Simulation summary

PET-OMat-S (machine-learned potential) gives Cu₈Fe₂Pt (C2/m) a formation energy per atom of 0.0 eV/atom. RS-DDH gives tin monoxide (Pmn2₁) (under biaxial strain of -1% in the (100) plane) a calculated band gap of 2.1 eV. In experiments on unstrained SnO (P4/nmm), the band gap is 0.7 eV (indirect, approximate).